First-principles data

4H-SiC (space group P63mc), interstitial Ti, 4H polytype, charge +3, spin 1/2, about Cs symmetry, nucleus: Si with 4 C at 1.77 to 2.13 Å and 1 Ti at 2.23 Å, 2.23 Å from the atom with the most spin
functional: PBEsol on HSE06 geometries
remark: a mean over unlike nuclei or directions
Voronoi atomic spin population ρ: 0.043 electrons

rutile titanium dioxide, Ir atom occupying a Ti lattice site
functional: DFT-HSE06
remark: spin-orbit coupling matters here, and is left out; less sure for a partly filled d or f shell; the host's gap is unsure
(2+/3+) CTL above the VBM: 0.38 eV
(2+/3+) CTL below the CBM: 3.03 eV
(1+/2+) CTL above the VBM: 1.00 eV
(1+/2+) CTL below the CBM: 2.41 eV
(0/1+) CTL above the VBM: 1.54 eV
(0/1+) CTL below the CBM: 1.87 eV